An In atom (bonded to 5 O; 3.49 Å from the defect) at interstitial H (charge -1; as a hydroxyl; nearest metals Zn at 2.6 Å, Zn at 2.7 Å, In at 2.7 Å, Ga at 3.1 Å and Ga at 3.3 Å) in amorphous InGaZnO4 was studied in DFT (r2SCAN) (remark: such values missed their lab check, which had only other elements; a learned potential made the glass; metals trap two of the electrons, and in HSE06 such forms are almost never as stable as charge +1; includes a lasting rearrangement of the glass), where its quadrupole coupling C_Q of ¹¹⁵In equals -229 MHz and its field-gradient asymmetry η equals 0.83.